Simulation summary

(011)-oriented CuC5N2H5I surface in P-1, #2, terminated by H over H and H, from the bulk band edges by HSE06 → conduction band minimum below the vacuum level 3.5 eV
(10-10)-oriented Sc7BCl12 surface in R3, #146, terminated by Cl over Cl, Cl (out of ScCl), Sc, Cl, Sc, Cl, ScCl and ScB, from the bulk band edges by HSE06 → conduction band minimum below the vacuum level 3.4 eV
(100)-oriented DyMn2O5 surface in Pbam, #55, terminated by 2 O over Dy, from the bulk band edges by r2SCAN+U (remark: 4f levels left out) → conduction band minimum below the vacuum level 3.9 eV
(010)-oriented MgP4 surface in P21/c, #14, terminated by P over P, from the bulk band edges by HSE06 → conduction band minimum below the vacuum level 4.3 eV
(001)-oriented AgBSe2 surface in P-1, #2, terminated by Se over Se and B, from the bulk band edges by HSE06 → conduction band minimum below the vacuum level 4.1 eV
(101)-oriented LaAgTiO4 surface in P4/nmm, #129, terminated by O over La, from the bulk band edges by HSE06 → conduction band minimum below the vacuum level 3.2 eV
Mn2TiS6 in P-3m1, (0001) surface, ending in S over Mn, S and S, from the bulk band edges by HSE06 → conduction band minimum below the vacuum level 5.6 eV
(31-1)-oriented Ca2ZrTiN4 surface in P2/m, #10, terminated by Ca2ZrTiN4 over Ca2ZrTiN4, from the bulk band edges by HSE06 → conduction band minimum below the vacuum level 2.1 eV
(110)-oriented Ag2InAlSe4 surface in I-4, #82, terminated by Se over AgIn, from the bulk band edges by r2SCAN+rVV10 → conduction band minimum below the vacuum level 4.8 eV
(101)-oriented chalcopyrite ZnGeP2 surface, terminated by half a plane of P over Zn, P and Ge, from the bulk band edges by r2SCAN → conduction band minimum below the vacuum level 3.5 eV; vs experiment: ZnGeP2 (I-42d): electron affinity = 3.5 eV
(100)-oriented Ti2VO5 surface in C2/c, #15, terminated by O over Ti, from the bulk band edges by r2SCAN+U → conduction band minimum below the vacuum level 4.0 eV
(100)-oriented Zn4TeSe3 surface in P-43m, #215, terminated by half a plane of Zn over TeSe, from the bulk band edges by r2SCAN+rVV10 → conduction band minimum below the vacuum level 3.8 eV
(110)-oriented LaMoO4 surface in Cmcm, #63, terminated by 2 O over Mo, from the bulk band edges by HSE06 → conduction band minimum below the vacuum level 3.4 eV
HgCdSe2 in Cm, (11-3) surface, ending in HgCdSe2 over HgCdSe2, from the bulk band edges by r2SCAN+rVV10 → conduction band minimum below the vacuum level 5.6 eV
(100)-oriented α-MnSe surface in Fm-3m, #225, terminated by MnSe over MnSe, from the bulk band edges by HSE06 → conduction band minimum below the vacuum level 2.9 eV
(01-1)-oriented CuC2NH2Br surface in P-1, #2, terminated by H over Br, from the bulk band edges by HSE06 → conduction band minimum below the vacuum level 3.4 eV
red lead (Pb3O4), (110) surface, terminated by Pb over O, from the bulk band edges by HSE06 → conduction band minimum below the vacuum level 3.2 eV
(0001)-oriented MgRh2SnO6 surface in R3, #146, terminated by Sn over 3 O, from the bulk band edges by HSE06 → conduction band minimum below the vacuum level 1.9 eV
luzonite-type In3GaAs4 in P-43m, (100) surface, ending in half a plane of In over 2 As, from the bulk band edges by r2SCAN+rVV10 → conduction band minimum below the vacuum level 4.4 eV
Na2Cu2Si4O11 in P-1, (010) surface, ending in Na over O and Si, from the bulk band edges by r2SCAN → conduction band minimum below the vacuum level 3.1 eV
(101)-oriented Hf3TiO8 surface in I-42m, #121, terminated by O over Hf, from the bulk band edges by r2SCAN → conduction band minimum below the vacuum level 2.5 eV
(001)-oriented Lu2Cu2O5 surface in Pna21, #33, terminated by half a plane of O over Cu, from the bulk band edges by r2SCAN → conduction band minimum below the vacuum level 4.5 eV
Ag2MgSnS4 in I-4, (112) surface, ending in half a plane of S over 2 S and Ag2MgSn, from the bulk band edges by HSE06 → conduction band minimum below the vacuum level 5.1 eV
(011)-oriented Ca2P2Se6 surface in P21/c, #14, terminated by CaSe over Se, from the bulk band edges by r2SCAN → conduction band minimum below the vacuum level 3.2 eV